r2SCAN with HSE06 band edges gives a substitutional cerium impurity at the cadmium site (Ce_Cd) in Cd₂Si₂AsP₃ (C2) a (+/0) level relative to the valence band maximum of 1.89 eV and a (+/0) level's depth below the conduction band minimum of 0.02 eV.
r2SCAN+rVV10 with HSE06 band edges gives a vacancy on the scandium sublattice (V_Sc) in BiScTe₃ (R3m) (optimal growth conditions for forming the defect) (remark: further charges may be stable) a formation energy (E_F = E_g/2) of 0.04 eV.
r2SCAN meta-GGA predicts that the (101) surface of PuPd2Si2 (I4/mmm) (ending in half a plane of Pu over Pd) has a Pu magnetic moment (topmost sites, within atomic spheres) of 5.19 μ_B.
r2SCAN+rVV10 predicts that In₂SnBr₆ (R3) has an overall nucleus-to-nucleus thickness of the 2D sheet of 4.77 Å, a monolayer strain on release from the crystal of 1.1 %, a center-to-center distance between adjacent layers in the bulk of 6.09 Å and a shortest interlayer contact of 3.27 Å.
r2SCAN+rVV10 predicts that a (041) slab of NbNiTe₅ (Cmcm) (outermost layer a half-occupied layer of Te, subsurface Te, NiTe (out of NiTe₂), Nb, Te, Te, a half-occupied layer of Te and Ni) has a work function φ of 5.00 eV.
HSE06 hybrid DFT predicts that a (100) slab of Ruddlesden–Popper Ba₃Sn₂O₇ (outermost layer Ba₃Sn₂O₇, subsurface Ba₃Sn₂O₇, from the bulk band edges) has a VBM depth below vacuum of 5.48 eV.
r2SCAN+rVV10 with HSE06 band edges gives K on Ba's site in Ba4TiSb4 (P42/nmc) a (0/−) level relative to the valence band maximum of 0.12 eV and a (0/−) level's depth below the conduction band minimum of 0.97 eV.
r2SCAN meta-GGA gives the lanthanum-yttrium pair (La_Zr–Y_Zr) in HfZrO₄ (Pc) (ordered alloy) (remark: the host may rearrange around La_Zr–Y_Zr(+2); the host may rearrange around La_Zr(+2)) an E_b (La_Zr[2+] + Y_Zr[0] → (La_Zr-Y_Zr)[2+], > 0 is attractive) of 0.31 eV.
HSE06 hybrid DFT gives a (011̄2) slab of ScGa(BO₃)₂ (R3̄) (outermost layer BO, subsurface 2 O, from the bulk band edges) a conduction band minimum below the vacuum level of 2.84 eV.
r2SCAN with HSE06 band edges predicts that the tungsten interstitial (Wᵢ) in wurtzite AlN (P6₃mc) (remark: further charges may be stable) has a (4+/3+) level relative to the valence band maximum of 1.19 eV, a (4+/3+) level's depth below the conduction band minimum of 4.41 eV, a (3+/2+) level relative to the valence band maximum of 2.21 eV, a (3+/2+) level's depth below the conduction band minimum of 3.39 eV, a (2+/+) level relative to the valence band maximum of 3.02 eV and a (2+/+) level's depth below the conduction band minimum of 2.58 eV.
HSE06 hybrid DFT gives a substitutional magnesium impurity at the sodium site (Mg_Na) in K₂Na₄Be₂O₅ (P4₂/mnm) (Wyck. 4e, frac. coords [0, 0, 0.23]) (remark: further charges may be stable) a (+/0) level relative to the valence band maximum of 4.00 eV and a (+/0) level's depth below the conduction band minimum of 0.14 eV.
r2SCAN meta-GGA predicts that a (001) slab of FeNi₅ (Cmmm) (outermost layer 3 Ni, subsurface FeNi₂ and, on the other side, outermost layer FeNi₂, subsurface 3 Ni) has an average surface formation energy of 2.60 J/m^2 and an average of the principal surface stresses (mean of both faces, tension positive) of 2.3 N/m.
r2SCAN meta-GGA predicts that a (110) slab of Nb₃In (Pm3̄n) (outermost layer a half-occupied layer of In, subsurface Nb) has a work function φ of 4.36 eV.
r2SCAN meta-GGA gives a neutral Gd vacancy in Gd2SiO5 (P21/c) (site 4e at 0.03 0.12 0.23, Gd-rich) an unrelaxed defect formation energy of 15.26 eV and a total magnetic moment change ΔM of 4 μ_B.
r2SCAN meta-GGA predicts that BaInGa (C2/m) has a heat of formation of -0.58 eV/atom.
HSE06 hybrid DFT predicts that a substitutional carbon impurity at the antimony site (C_Sb) in InAlSb₂ (P4̄m2) has a (0/−) level relative to the valence band maximum of 0.03 eV and a (0/−) level's depth below the conduction band minimum of 1.23 eV.
r2SCAN meta-GGA predicts that a (100) slab of RhP₃ (Im3̄) (outermost layer a half-occupied layer of P, subsurface P and Rh) has a mean in-plane tensile surface stress of 0.9 N/m.
HSE06 hybrid DFT predicts that F on S's site in Zn4P6N12S (I-43m) (remark: further charges may be stable) has a (+/−) level relative to the valence band maximum of 3.64 eV, a (+/−) level's depth below the conduction band minimum of 2.19 eV, a (−/3−) level relative to the valence band maximum of 5.23 eV and a (−/3−) level's depth below the conduction band minimum of 0.60 eV.
HSE06 hybrid DFT gives a (112) slab of Zr₃GeO₈ (I4̄2m) (outermost layer 2 O, subsurface O, from the bulk band edges) a conduction band minimum below the vacuum level of 3.35 eV.
r2SCAN with HSE06 band edges predicts that a substitutional nickel impurity at the zinc site (Ni_Zn) in zincblende ZnSe (optimal growth conditions for forming the defect) (remark: further charges may be stable) has a formation energy (E_F = E_g/2) of 0.45 eV.
r2SCAN meta-GGA predicts that the (010) surface of SrMg11Ag (C2/m) (ending in half a plane of Mg over 2 Mg and 2 Mg) has a mean in-plane tensile surface stress of 0.3 N/m.
r2SCAN meta-GGA predicts that a (102) slab of La₂MnAgAs₂O₂ (P4̄m2) (outermost layer MnO, subsurface As) has a work function φ of 3.69 eV.
r2SCAN+rVV10 with HSE06 band edges gives a silver antisite on the magnesium site (Ag_Mg) in AgMg₂InTe₄ (I4̄2m) (remark: further charges may be stable) a number of unpaired electrons in the 0 charge state of 1 and a number of unpaired electrons in the -1 charge state of 0.00.
r2SCAN+rVV10 gives a (100) slab of (NH₄)₂PaF₇ (P2₁/c) (outermost layer H, subsurface a half-occupied layer of H₂F₂ and N) an outward relaxation of surface H atoms relative to the slab center of -0.18 Å.